First-principles data

HSE06 hybrid DFT predicts that Ge on Si's site next to Sn on Si's site in α-quartz SiO2 (P3221) (charge -1, spin 1/2, about C1 symmetry, nucleus: Si with 4 O at 1.58 to 1.63 Å, 3.34 Å from the atom with the most spin) (remark: a lower, rearranged state exists; the isotropic part lacks core polarization) has a ²⁹Si isotropic hyperfine coupling constant of -13.3 MHz and a ²⁹Si dipolar hyperfine coupling T (A∥ = a_iso + 2T) of -0.78 MHz. r2SCAN on HSE06 geometries predicts that the (Cr_i–Ga_Si) defect complex in Si-I (charge +1, spin 2, about Cs symmetry, nucleus: Si with 4 Si at 2.33 to 2.42 Å and 1 Cr at 2.52 Å, 2.52 Å from the atom with the most spin, mean of 2 alike) (remark: the isotropic part lacks core polarization) has a ²⁹Si isotropic hyperfine coupling constant of 7.57 MHz and a ²⁹Si dipolar hyperfine coupling T (A∥ = a_iso + 2T) of 1.15 MHz.